Br6 Cd1 Th1 (space group C2/m)
functional: optB86b-vdW
hole conductivity effective mass (directional harmonic mean): 1.722 m_0

ordered Mg0.25Cd0.25Zn0.5Te (space group R3m)
functional: DFT (LDA)
hole conductivity effective mass (directional harmonic mean): 0.223 m_0

Ag2 F5 O1 Sb1 (space group Imm2)
functional: r2SCAN+D3(BJ)
remark: doubtful
hole conductivity effective mass (directional harmonic mean): 8.912 m_0

As4 Mg1 O8 (space group P-1)
functional: DFT (PBEsol)
remark: doubtful
hole conductivity effective mass (directional harmonic mean): 1.580 m_0

In2Ga2TeSe5 (space group Cm)
functional: rVV10
remark: doubtful: the gap is so narrow that the bands may be inverted
hole conductivity effective mass (directional harmonic mean): 0.737 m_0

As1 Br5 Cs1 Rb1 (space group Imm2)
functional: BLYP
hole conductivity effective mass (directional harmonic mean): 3.240 m_0
maximum zone-centre vibrational frequency of the computational cell: 243.8 cm^-1
mixing energy relative to Cs2AsBr5 and Rb2AsBr5 in the I4mm structure: 2.079 meV per atom

Br1 Na1 O6 Pd1 (space group P312)
functional: mBEEF
remark: doubtful
hole conductivity effective mass (directional harmonic mean): 5.685 m_0

Bi1 Mg4 P2 Rb1 (space group P4/mmm)
functional: DFT (PBEsol)
remark: doubtful
hole conductivity effective mass (directional harmonic mean): 0.321 m_0

AsP5 (space group Cm)
functional: optB88-vdW
hole conductivity effective mass (directional harmonic mean): 0.462 m_0

Ba6 S2 Se3 Te1 (space group C2/m)
functional: DFT (r2SCAN)
remark: doubtful
hole conductivity effective mass (directional harmonic mean): 0.571 m_0

ordered In0.2Ga0.2Al0.6N (space group R3m)
functional: DFT (r2SCAN)
hole conductivity effective mass (directional harmonic mean): 0.739 m_0

C2 N2 S2 Zn1 (space group P21/c)
functional: PBEsol+D3(BJ)+U
remark: doubtful
hole conductivity effective mass (directional harmonic mean): 3.004 m_0

ordered Sr0.5Ba0.5Se0.5Te0.5 (space group R3m)
functional: MS2
hole conductivity effective mass (directional harmonic mean): 0.488 m_0

Ga1 In5 Se6 (space group Cm)
functional: DFT (LDA)
hole conductivity effective mass (directional harmonic mean): 0.437 m_0
mixing energy relative to GaSe and InSe in the C2/m structure: 5.013 meV per atom

Al1 Ge1 P1 S1 (space group P3m1)
functional: rVV10
hole conductivity effective mass (directional harmonic mean): 0.367 m_0
arithmetic mean of the Voigt and Reuss shear moduli: 22.74 GPa
isotropic Young's modulus in the Voigt–Reuss–Hill (VRH) scheme: 56.78 GPa
elastic modulus C11: 124.2 GPa
elastic modulus C12: 28.26 GPa

ordered Mg0.25Zn0.75Se0.75Te0.25 (space group Amm2)
functional: DFT (r2SCAN)
hole conductivity effective mass (directional harmonic mean): 0.293 m_0